Crystal	System	Theory	Remark	Result
oxygen vacancy with incorporated nitrogen near the interface of amorphous HfO2 on amorphous SiO2, model 2	1.0 Å from interface 1 on the amorphous HfO2 side	HSE06 hybrid DFT	one site in one model; a lower structure may be missing; not checked against measurements	passivation reaction energy (negative if exothermic) exchanging atoms with N2 molecules (Fermi level at mid-gap of amorphous HfO2) 0.37 eV; passivation reaction energy (negative if exothermic) from NH3, releasing 3/2 H2 (Fermi level at mid-gap of amorphous HfO2) 1.48 eV
an O vacancy with added N near the interface of amorphous SiO2 on amorphous InGaZnO4 (model 2)	2.3 Å into the amorphous InGaZnO4 from interface 1	HSE06 hybrid DFT	one site in one model; the defect moves or rebonds away from this site; an unsure charge correction; a lower structure may be missing; not checked against measurements	passivation reaction energy (negative if exothermic) exchanging atoms with N2 molecules (Fermi level at mid-gap of amorphous InGaZnO4) 1.63 eV; passivation reaction energy (negative if exothermic) from NH3, releasing 3/2 H2 (Fermi level at mid-gap of amorphous InGaZnO4) 2.74 eV